Crystal, Symmetry, Case, Functional, DOS within ~0.4 eV of EF [states/eV per atom]
Hf₈C₄N₃, "C2/m, monoclinic", "neutral Hf vacancy (next to 2 C and 3 N), supercell of 30 atoms", r2SCAN+D3(BJ), 0.208